Calculated properties

formula & space group & method & remark & net magnetic moment μ [μB per atom] \\
\hline
Sr$_{2}$LaFeO$_{6}$ & Fm-3m & PBEsol & not the ground state & 0.30 \\